According to DFT-PBE, PtLa2O4 in I4/mmm has an average volume per atom of 15.4 Å^3/atom.